{"compound": "W5B21", "space_group": "P63/m", "method": "revPBE+D3", "formation energy [eV/atom]": -0.27}